SiC (silicon carbide) [P6_3mc], Ti on Si's site at the threading edge (a-type) dislocation, 4H stacking, [0001] line with b = 1/3⟨11-20⟩, glide on (1-100), lowest-energy reconstruction found for the core, single defect per 10.1 Å length of dislocation | HSE06 on r2SCAN geometries (remark: the same calculation in r2SCAN missed its lab check in Si; may not be converged with the cell's size; a better reconstructed core would probably bind less) | binding energy to the dislocation (positive if they attract, charge 0) 2.60 eV
Si (silicon) [Fd-3m], Mo on Si's site at the 90° Shockley partial, Burgers vector 1/6⟨112⟩, line along ⟨110⟩, glide plane (111), core structure: glide set, with the double-period reconstruction, one defect per 15.4 Å of line | r²SCAN (remark: this method missed its lab check) | binding energy to the dislocation (positive if they attract, Fermi level at mid-gap, charge -1 at the core and 0 in the bulk) 0.77 eV | binding energy to the dislocation (positive if they attract, charge 0) 0.69 eV | binding energy to the dislocation (positive if they attract, charge -1) 1.20 eV
GaAs (gallium(III) arsenide) [F-43m], Se on As's site at the As core of the Lomer edge dislocation, Burgers vector 1/2⟨110⟩, line along ⟨110⟩, glide plane (001), core structure: 5/7 ring, one defect per 16.0 Å of line | dielectric-dependent r2SCAN hybrid on r2SCAN geometries (remark: the same calculation in r2SCAN missed its lab check in Si; may be much too strong, as the cell's other dislocations add to the shear; includes the potential of a charged line, which depends on the cell; the crystal between the cell's cores is strongly sheared) | binding energy to the dislocation (positive if they attract, charge +1) 0.04 eV
InP (indium(III) phosphide) [F-43m], S on P's site at the In core of the Lomer edge dislocation, Burgers vector 1/2⟨110⟩, line along ⟨110⟩, glide plane (001), core structure: 5/7 ring, one defect per 16.7 Å of line | HSE06 on r2SCAN geometries (remark: the same calculation in r2SCAN missed its lab check in Si; includes the potential of a charged line, which depends on the cell; the crystal between the cell's cores is strongly sheared) | binding energy to the dislocation (positive if they attract, Fermi level 0.59 eV above the valence band) 0.88 eV | binding energy to the dislocation (positive if they attract, Fermi level 0.91 eV above the valence band) 0.88 eV